First-principles data

germanium vacancy (V_Ge) in the vicinity of the Ge(001)-SiO$_2$ interface, 2.0 Å into the Ge from interface 1, at a site bonded to 4 Ge by DFT-HSE06 (remark: one site in one model; not converged with the cell's size; this method missed its lab check) → thermodynamic charge-state transition energy (0/-2) from the top of the germanium valence band 0.12 eV, E$_C$ − E$_t$ (0/-2, Ge) 0.54 eV, 0/-2 CTL referenced to the VBM of amorphous SiO$_2$ 3.51 eV, trap level (0/-2) below E$_C$ of a-SiO$_2$ 3.96 eV
O vacancy with added H and OH near the interface of GeO2 on Ge(001), d$_{int}$ = 0.4 Å (in a-GeO$_2$, from interface #1) by HISS (remark: one site in one model; one charge is only metastable; a lower structure may be missing; the same calculation in HSE06 missed its lab check) → thermodynamic charge-state transition energy (+2/+1) from the top of the germanium valence band 1.19 eV, thermodynamic charge-state transition energy (+1/0) from the top of the germanium valence band -1.04 eV
a Ge vacancy near the interface of HfO2 on Ge(001), 0.5 Å into the Ge from interface 1, the upper (001) face of Ge against HfO2, at a site bonded to 2 Ge + 2 O by DFT-r2SCAN (remark: one site in one model; one charge is only metastable; includes a wider rearrangement of the stack; not converged with the cell's size; the same calculation in HSE06 missed its lab check) → thermodynamic charge-state transition energy (-1/-2) from the top of the germanium valence band 1.11 eV, thermodynamic charge-state transition energy (-1/-4) from the top of the germanium valence band 0.83 eV, thermodynamic charge-state transition energy (-2/-3) from the top of the germanium valence band 0.57 eV, thermodynamic charge-state transition energy (-3/-4) from the top of the germanium valence band 0.81 eV
interstitial H near the interface of Al2O3 on Ge(001), 0.5 Å into the amorphous Al2O3 from interface 2, the lower (001) face of Ge against Al2O3, bonded to 1 O at charge +1, bonded to 1 O at charge -1 by DFT-r2SCAN (remark: one site in one model; one charge is only metastable; the H stays a proton, with its electrons on the stack's own atoms; not converged with the cell's size; the same calculation in HSE06 missed its lab check) → thermodynamic charge-state transition energy (+1/-1) from the top of the germanium valence band 0.41 eV, thermodynamic charge-state transition energy (0/-1) from the top of the germanium valence band -0.63 eV